DFT results

Crystal & Symmetry & Case & Method & Remark & Result \\
\hline
anatase TiO2 & I41/amd & Al on Ti's site next to Y on Ti's site & hybrid DFT (HSE06) & - & transition level above valence band (0/-2) 1.26 eV; transition level below conduction band (0/-2) 2.38 eV \\
ordered BeTe0.75Se0.25 & P-4m2, no. 115 & point defect V_{Se} & DD-RSH-CAM & - & transition level above valence band (+2/+1) 1.59 eV; transition level below conduction band (+2/+1) 1.31 eV; transition level above valence band (+1/0) 1.80 eV; transition level below conduction band (+1/0) 1.11 eV; transition level above valence band (0/-2) 2.30 eV; transition level below conduction band (0/-2) 0.60 eV \\
Bi2O2Se & C2/c & interstitial O & hybrid DFT (HSE06) & - & transition level above valence band (+2/0) 0.73 eV; transition level below conduction band (+2/0) 0.89 eV; transition level above valence band (0/-2) 1.25 eV; transition level below conduction band (0/-2) 0.36 eV \\
O5V2 & Pnma, no. 62 & point defect N_{O}, 4c site (0.07, 0.25, 0.54) & hybrid DFT (HSE06) & further charges may be stable & transition level above valence band (+3/+2) 1.81 eV; transition level below conduction band (+3/+2) 1.75 eV; transition level above valence band (+2/+1) 2.25 eV; transition level below conduction band (+2/+1) 1.31 eV; transition level above valence band (+1/-1) 2.54 eV; transition level below conduction band (+1/-1) 1.02 eV \\
monoclinic Cu2S3Si & - & point defect Cu_{Si} & DD-RSH-CAM & further charges may be stable & transition level above valence band (-1/-2) 1.34 eV; transition level below conduction band (-1/-2) 1.61 eV; transition level above valence band (-2/-3) 2.75 eV; transition level below conduction band (-2/-3) 0.20 eV \\
MgGeO3 & Pbca & O vacancy, site 8c at 0.03 0.69 0.49 & hybrid DFT (HSE06) & further charges may be stable & transition level above valence band (+2/0) 2.54 eV; transition level below conduction band (+2/0) 2.45 eV \\
ZnAl2Te4 & I-4 & Si on Al's site, site 2c at 0 0.5 0.25 & DD-RSH-CAM & - & transition level above valence band (+1/0) 1.84 eV; transition level below conduction band (+1/0) 0.86 eV; transition level above valence band (0/-1) 1.98 eV; transition level below conduction band (0/-1) 0.72 eV \\
C-type O3Y2 & - & (N_{O}–Ca_{Y}) defect complex & DFT (r2SCAN) & the host may rearrange around Ca_Y–N_O(+5); Ca_Y–N_O(+5) may not be converged & transition level above valence band (+5/+3) -0.58 eV \\
hexagonal GaN & - & (Be_{i}–Li_{Ga}) defect complex & hybrid DFT (HSE06) & Li_Ga–Be_i(0) can rearrange into a lower defect; Li_Ga–Be_i(0) is lower with its parts further apart; Li_Ga–Be_i can rearrange into a lower defect & transition level above valence band (+1/0) 0.43 eV; transition level below conduction band (+1/0) 2.76 eV \\
hexagonal Br3CdCs & - & point defect V_{Cs} & r²SCAN+rVV10 with HSE06 band edges & further charges may be stable & transition level above valence band (0/-1) 0.84 eV; transition level below conduction band (0/-1) 3.28 eV \\
rhombohedral BaO3Ti & - & point defect Cu_{Ba} & r²SCAN with HSE06 band edges & - & transition level above valence band (+1/0) 1.55 eV; transition level below conduction band (+1/0) 2.41 eV; transition level above valence band (0/-1) 2.63 eV; transition level below conduction band (0/-1) 1.33 eV \\
F6PdZn & R-3, no. 148 & point defect H_{i} & r²SCAN with HSE06 band edges & - & transition level above valence band (+1/0) 2.62 eV; transition level below conduction band (+1/0) 1.25 eV; transition level above valence band (0/-1) 3.13 eV; transition level below conduction band (0/-1) 0.74 eV \\